First-principles data

Sc₄Ni₇Si₆ (No. 229)
functional: r2SCAN
volumetric mass density: 5.47 g/cm3
energy relative to the most stable decomposition products: 57 meV/atom
E_coh per atom: 5.27 eV per atom
total density of states (TDOS) at EF: 0.69 per eV per atom

Zr2(PO4)2(SO4) (Pc)
functional: r2SCAN+rVV10
volumetric mass density: 3.17 g/cm3
energy relative to the most stable decomposition products: -11 meV/atom
E_coh per atom: 6.04 eV per atom